First-principles data

[SevenNet-0 (machine-learned potential)] paramontroseite VO₂, under biaxial strain of +2.4% in the (010) plane, other dimensions fixed (remark: doubtful: it relaxed to a cell whose proportions differ from the given one's by over 8%; without LO-TO splitting): maximum zone-center phonon frequency (no LO-TO splitting) = 691 cm^-1; vs observed: unstrained VO2 (low-temperature phase, P21/c): highest zone-centre phonon = 710 cm⁻¹ (infrared-active, E perpendicular to a_m, infrared spectroscopy)